First-principles data

We ran r2SCAN+U on Li3VO4 (space group P-43m) and found that its crystal density is 2.70 g cm⁻³ and its energy above the convex hull of competing phases is 25 meV per atom.
We ran r2SCAN meta-GGA on Ni2InSnO6 (space group R3) and found that its K_0 is 183 GPa.
We ran HSE06 hybrid DFT on CsK3Si2As4 (space group Pmma) and found that its theoretical E_g^dir is 1.32 eV and its theoretical E_g^SOC is 1.30 eV.
When Bi2O3 (space group P1) is calculated with HSE06 hybrid DFT, the theoretical band gap E_g is 3.11 eV. As measured, Bi2O3 (cubic) has a band gap of 2.9 eV (300 K, approximate).